1. Ta((CH3)3CNH)(NH2) adsorbed on N-terminated ε-TaN(10-11): r2SCAN+rVV10//rev-vdW-DF2 (remark: the same calculation in rev-vdW-DF2 missed its lab check) formation energy (against Ta(s), CH4(g), NH3(g) and H2(g)) 0.08 eV
2. Mo(acac)2 adsorbed on Mo(321), acac: acetylacetonate: r2SCAN+rVV10//rev-vdW-DF2 (remark: the same calculation in rev-vdW-DF2 missed its lab check) formation energy (against Mo(s), CH4(g), H2O(g) and H2(g)) 5.90 eV
3. adsorbed Si2 on the Si-terminated (011) facet of PtSi (axes chosen so that b < a < c): optB88-vdW//rev-vdW-DF2 (remark: the same calculation in rev-vdW-DF2 missed its lab check) formation energy (against SiH4(g) and H2(g)) 0.01 eV
4. O vacancy near the interface of SiO2 on the polar faces of 4H-SiC (model 3), 1.7 Å into the amorphous SiO2 from interface 2, the C face, (000-1), of 4H-SiC against SiO2, at a site bonded to 2 Si, Fermi level at the VBM of 4H-SiC, against O2 molecules: DFT (r2SCAN) (remark: one site in one model; not checked against measurements) formation energy (charge 0) 5.65 eV